First-principles data

hexagonal La2O3 with a bare (0001) surface, surface O atom (bonded to 4 La; 0.8 Å below the adsorbate-free surface's top heavy atom; one of 2 alike) beside reacted NF3 (split into NO (with O from the slab, on La and O) and 3 × F (on La)), coverage 0.83 per nm² by PBEsol ΔSCF on r²SCAN+rVV10 geometries (remark: its lab check passed, but had no case like this; the substrate's O line converged slowly; other products may be lower; a little less sure, as it converged slowly) → O 1s binding energy shift relative to the substrate peak -0.02 eV
Si0.75Ge0.25(110)/SiO2 heterostructure with the Si0.75Ge0.25 epitaxially strained to Si, O atom (bonded to 2 Si at 1.61 to 1.65 Å with an angle of 138°; 3.3 Å from the defect's centre; 0.4 Å into the amorphous SiO2 from the interface) at a Si dangling bond (backed by three Si, a centre of the Pb family) (charge 0; spin moment 1 μB; 1.0 Å into the Si0.75Ge0.25 from the interface) in a stack by HSE06 ΔSCF (remark: atoms' shifts narrowly missed their lab check; one small model of the interface; the mean of any spin-split line) → O 1s XPS peak shift toward higher binding energy from the average position inside the amorphous SiO2 before the defect is introduced -0.99 eV